Calculated properties

* amorphous InGaZnO4, In atom (bonded to 5 O; 3.88 Å from the defect) at an O vacancy (charge 0; the missing O was bonded to 2 In and 1 Zn; nearest metals In at 1.7 Å, In at 2.0 Å, Zn at 2.6 Å, Ga at 3.4 Å and Ga at 3.7 Å): HSE06 on r2SCAN geometries (remark: such values missed their lab check, which had only other elements; a learned potential made the glass; the sign means little, as η is near 1) quadrupole coupling constant C_Q of ¹¹⁵In -199 MHz